InGa4Sb5 (R3m, No. 160) by r2SCAN+rVV10 -> shortest Ga–Sb bond length 2.64 angstrom, shortest In–Sb bond length 2.75 angstrom
Y2Mg3In (Fmmm, No. 69) by DFT-r2SCAN -> shortest Mg–In bond length 2.89 angstrom, shortest Y–In bond length 3.38 angstrom, shortest Y–Mg bond length 3.39 angstrom
Ni6SiSe2 (I4mm, No. 107) by DFT-r2SCAN -> shortest Ni–Se bond length 2.29 angstrom, shortest Ni–Si bond length 2.42 angstrom, closest Ni–Ni contact distance 2.44 angstrom
NiTi6N4 (Cmcm, No. 63) by DFT-r2SCAN -> shortest Ti–N bond length 2.03 angstrom, shortest Ni–Ti bond length 2.42 angstrom
YFeCo2 (R-3m, No. 166) by DFT-r2SCAN -> shortest Fe–Co bond length 2.42 angstrom, shortest Y–Co bond length 2.94 angstrom, shortest Y–Fe bond length 2.96 angstrom
C16H18Cu4I4N6 (P-1) by r2SCAN+rVV10 -> shortest C–H bond length 1.09 angstrom, shortest C–N bond length 1.15 angstrom, closest C–C contact distance 1.39 angstrom, shortest Cu–N bond length 1.94 angstrom, shortest Cu–I bond length 2.62 angstrom
RbKAl2Sn2 (P4mm, No. 99) by DFT-r2SCAN -> shortest Al–Sn bond length 2.84 angstrom, shortest K–Sn bond length 3.50 angstrom, shortest Rb–Sn bond length 3.59 angstrom
RbClO4 (Pnma) by DFT-r2SCAN -> shortest Cl–O bond length 1.44 angstrom, shortest Rb–O bond length 2.98 angstrom
NaOsTeO6 (P312, No. 149) by DFT-r2SCAN -> shortest Te–O bond length 1.95 angstrom, shortest Os–O bond length 1.96 angstrom, shortest Na–O bond length 2.42 angstrom
LaY2Sc2 (P4/mbm) by DFT-r2SCAN -> shortest Y–Sc bond length 3.22 angstrom, shortest La–Y bond length 3.63 angstrom
C16H17IN2O3 (P-1, No. 2) by r2SCAN+rVV10 -> shortest H–N bond length 1.03 angstrom, shortest H–O bond length 1.03 angstrom, shortest C–H bond length 1.08 angstrom, shortest C–O bond length 1.23 angstrom, shortest C–N bond length 1.33 angstrom, closest C–C contact distance 1.38 angstrom
HfTiGe (P-62m, No. 189) by DFT-r2SCAN -> shortest Ti–Ge bond length 2.55 angstrom, shortest Hf–Ge bond length 2.83 angstrom
HfSe3 (Cmcm) by r2SCAN+rVV10 -> closest Se–Se contact distance 2.36 angstrom, shortest Hf–Se bond length 2.71 angstrom
C20H14ClN (P-1, No. 2) by r2SCAN+rVV10 -> shortest C–H bond length 1.08 angstrom, shortest C–N bond length 1.31 angstrom, closest C–C contact distance 1.38 angstrom, shortest C–Cl bond length 1.74 angstrom
La6SnSe5 (C2/m, No. 12) by r2SCAN+rVV10 -> shortest La–Se bond length 3.04 angstrom, shortest La–Sn bond length 3.14 angstrom
La2Co (P-1, No. 2) by DFT-r2SCAN -> shortest La–Co bond length 2.45 angstrom